DFT (LDA) run on SnCdSSe, sheet, +1.6% biaxial strain in its plane (remark: doubtful) finished: electron affinity χ = 4.04 eV
DFT-PBE run on ordered W0.5Mo0.5S2, two-dimensional (2D) nanosheet, -2% in-plane biaxial strain finished: electron affinity χ = 3.95 eV
DFT-r2SCAN run on ZrPtS2Se2, two-dimensional (2D) nanosheet, uniaxially strained by +4.5% along a shortest lattice vector (remark: doubtful) finished: electron affinity χ = 5.34 eV
r2SCAN+rVV10 run on MoSSe, two-dimensional (2D) nanosheet (remark: doubtful) finished: electron affinity χ = 4.56 eV
vdW-DF-cx run on CaSn3O4, two-dimensional (2D) nanosheet (remark: doubtful) finished: electron affinity χ = 2.75 eV
HSE06+D3(BJ) run on ZnIn2S4, two-dimensional (2D) nanosheet, -1.2% in-plane biaxial strain (remark: doubtful) finished: electron affinity χ = 3.96 eV
HSEsol run on ordered In0.5Ga0.5Te, two-dimensional (2D) nanosheet finished: electron affinity χ = 3.88 eV
DFT (LDA) run on Sb2AsPSe8, two-dimensional (2D) nanosheet finished: electron affinity χ = 4.99 eV